{"compound": "amorphous SiO2 with 4.1 OH per nm²", "system": "band of the Si-O stretch of OH bonded to Si (mixed with the motion of the slab's own bonds; the lower in wavenumber of 2 such; 2 modes per cell) at the reacting site after the step O-H* + SiH3(NiPr2) → O-SiH3* + HNiPr2, 1.5 nm² cell", "method": "r²SCAN+rVV10", "remark": "not checked against measurements; one small patch, and a learned potential made the glass; the product may have lower forms", "infrared intensity (per cell, field normal to the surface) [km/mol]": 27}
{"compound": "outward H diffusion at W(100)", "system": "1.2 H atoms/nm², from its most stable site up to 2.15 Å deep to that on the surface", "method": "rev-vdW-DF2", "remark": "this method missed its lab check", "overall barrier (without zero-point energy) [eV]": 0.00, "zero-point correction to the barrier [eV]": -0.03, "rate prefactor (300 °C) [s⁻¹]": 9.5e+12}
{"compound": "dissociation of adsorbed HCN into adsorbed CN and H on Pt(111)", "method": "harmonic transition-state theory on RPBE//rev-vdW-DF2", "log10 of the forward rate constant in s⁻¹ (200 °C)": 3.2, "log10 of the forward rate constant in s⁻¹ (300 °C)": 5.0, "log10 of the forward rate constant in s⁻¹ (400 °C)": 6.3, "log10 of the backward rate constant in s⁻¹ (300 °C, per site at unit coverages)": 5.4, "log10 of the reaction probability per collision from the gas (300 °C)": -7.8}
{"compound": "h-BN", "system": "vacancy on the N sublattice, net spin 0 μB at charge +1 and 1 μB at charge 0", "method": "HSE06", "transition level above valence band (+1/0) [eV]": 3.36, "transition level below conduction band (+1/0) [eV]": 2.19}